DFT results

* La₃RuN₅ (#130), (111)-oriented surface: r2SCAN+rVV10 work function φ 2.84 eV
* Nb₅GeSb₂ (#140), (321)-oriented surface: r2SCAN+rVV10 work function φ 4.57 eV
* Hf₂NbAl (#63), (041)-oriented surface: DFT-r2SCAN work function φ 3.88 eV
* Pd₂In₂Ga (#164), (011̄1)-oriented surface: DFT-r2SCAN work function φ 4.31 eV
* Nb₃CuB₃ (#63), (010)-oriented surface: DFT-r2SCAN work function φ 3.82 eV
* CsCl-type MnNi, (111)-oriented surface: DFT-r2SCAN work function φ 4.02 eV
* ScVCoB₆ (#55), (231)-oriented surface, spin-restricted: DFT-r2SCAN work function φ 4.54 eV
* Sc₄C₃ (#220), (100)-oriented surface: DFT-r2SCAN work function φ 2.52 eV
* Si₃As (#12), (001)-oriented surface: DFT-r2SCAN work function φ 4.79 eV
* LuTaP2 (P63/mmc), (10-14) surface: DFT-r2SCAN work function φ 3.74 eV
* Ge₂Te₃ (#166), (0001)-oriented surface: DFT-PBEsol work function φ 4.90 eV
* CuPS (#62), (100)-oriented surface: DFT-r2SCAN work function φ 4.39 eV